Computed values

According to GGA-PBEsol, the (100) surface of FePt2Ni (space group I-4m2) (3.7 Å film) (remark: doubtful) has a spin polarization ratio near the Fermi energy of -50.63 %.